Q: What does DFT-LDA give for an ultrathin sheet of As1 P1 S6 V2 (No. 8) (1 monolayer) (remark: doubtful)?
A: The electron work function is 4.92 eV.

Task: estimate the DFT (PBEsol) result for the (11-20) surface of HgCd (R-3m) (14.2 Å film).
Answer: electron work function 4.13 eV

Task: estimate the DFT (PBEsol) result for a (100)-oriented slab of Mn1 P1 (approximately 8 Å thick, with Te on the outermost P sites).
Answer: electron work function 4.50 eV

Task: estimate the rVV10 result for an ultrathin sheet of Ge1 Sb2 Se2 Te2 (No. 160) (2L) (remark: doubtful).
Answer: electron work function 5.94 eV

Q: What does DFT (PBE) give for the Co1 Cu2 (111) surface (No. 225) (16.0 Å slab) (remark: doubtful: the cells may differ in a second way, such as a distortion that only some of them made, so their differences needn't come from the stated change)?
A: The electron work function is 4.48 eV.

Task: estimate the WC result for the Mn1 Zn1 (110) surface (No. 221) (4.2 Å slab).
Answer: electron work function 4.51 eV

Task: estimate the DFT (PBE) result for the (100) surface of PtNiSi2 (Pmn21) (5.2 Å film).
Answer: electron work function 4.68 eV

Task: estimate the DFT (PBEsol) result for the (100) face of khatyrkite (Al₂Cu) (6.1 Å slab).
Answer: electron work function 4.56 eV

Task: estimate the DFT-LDA result for the Al3 Zn1 (111) surface (No. 221) (11.6 Å slab).
Answer: electron work function 4.27 eV

Q: What does DFT (r2SCAN) give for the In2 Li1 Ru1 (110) surface (No. 225) (6.8 Å slab)?
A: The electron work function is 4.32 eV.

Task: estimate the revPBE result for the body-centered cubic Au (001) surface (5.0 Å slab).
Answer: electron work function 4.77 eV
In the lab, Au (fcc, Fm-3m) shows a work function of 5.47 eV (single crystal, (001) face).

Q: What does DFT (PBE) give for the (001) surface of MnP-type ZrTe (Pnma) (14.1 Å film)?
A: The electron work function is 3.76 eV.

Task: estimate the DFT-LDA result for the B1 InN (001) surface (7.1 Å slab).
Answer: electron work function 4.69 eV

Q: What does DFT-LDA give for the Au3 Mg2 (0001) surface (No. 164) (5.6 Å slab)?
A: The electron work function is 4.11 eV.

Q: What does DFT (r2SCAN) give for the Cu1 S1 Te1 Zn1 (112̄0) surface (No. 160) (5.7 Å slab)?
A: The electron work function is 5.44 eV.

Task: estimate the DFT (PBEsol) result for the O4 Ru1 W1 (100) surface (No. 65) (6.8 Å slab).
Answer: electron work function 5.64 eV

Task: estimate the rev-vdW-DF2 result for the (001) surface of ε-FeSi (P213) (8.9 Å film) (remark: doubtful).
Answer: electron work function 4.81 eV

Task: estimate the PBEsol+U result for the Fe1 S1 Te1 (010) surface (No. 31) (19.4 Å slab) (remark: doubtful).
Answer: electron work function 4.99 eV

Q: What does DFT-LDA give for the Mo1 N2 W1 (112̄0) surface (No. 156) (4.3 Å slab)?
A: The electron work function is 3.91 eV.

Q: What does DFT (PBEsol) give for the As2 Nb1 (100) surface (No. 12) (8.1 Å slab)?
A: The electron work function is 4.63 eV.

Task: estimate the DFT (PBEsol) result for an ultrathin sheet of Se7 Ta2 Te1 V2 (remark: doubtful).
Answer: electron work function 4.89 eV

Q: What does DFT-LDA give for the anti-NiAs-type NbN (101̄0) surface (10.3 Å slab)?
A: The electron work function is 3.32 eV.
As measured, NbN (phase not stated) has a work function of 3.92 eV.

Task: estimate the revPBE result for the Cu3 Mg1 (112̄0) surface (No. 166) (8.1 Å slab).
Answer: electron work function 3.21 eV

Q: What does DFT (PBEsol) give for the (10-10) surface of alpha-Ta2C (P-3m1) (5.4 Å film)?
A: The electron work function is 3.76 eV.